1. cubic carbon [Fd-3m, no. 227], complex of Al at a substitutional site and B at a substitutional site, C3v-symmetric defect, net charge 0: RPBE at r²SCAN's lattice average distance between the defect B atom and 3 neighboring C atoms 1.522 Å
2. 4H-carborundum, complex of substitutional B on the Si site and substitutional N on the C site, polytype 4H, total charge Q = 0, local symmetry C_3v: DFT-r2SCAN average distance between the defect B atom and 3 neighboring C atoms 1.659 Å, average distance between the defect N atom and 3 neighboring Si atoms 1.803 Å, total spin moment m$_{spin}$ 0 μ_B